DFT results

According to r2SCAN+rVV10, monoclinic ZnSnSbP (Cc, no. 9) (at a temperature of 600 K) has a third-order anharmonic force in classically sampled thermal configurations as a percent of the harmonic force of 25, a percentage of the inverse lifetime of heat-carrying phonons due to four-phonon collisions of 22 and a coherences' conductivity κC as a percentage of total lattice thermal conductivity of 2.